Simulation summary

[DFT (PBEsol)] Ru2NiGeSi2 (space group P4/mmm): elastic constant C33 = 401.1 GPa, elastic constant C44 = 75.85 GPa, Poisson's ratio (Hill average) = 0.340, longitudinal speed of sound in a polycrystal = 6.279 km/s, transverse speed of sound in a polycrystal = 3.094 km/s, elastic Debye temperature = 447.3 K
[r2SCAN meta-GGA] TaBa2S2Se2 (space group I4/mmm, #139), neutral missing Se atom (VSe), calculated in a cell of 35 atoms: density of states within about 0.4 eV of the Fermi level = 0.413 states/eV per atom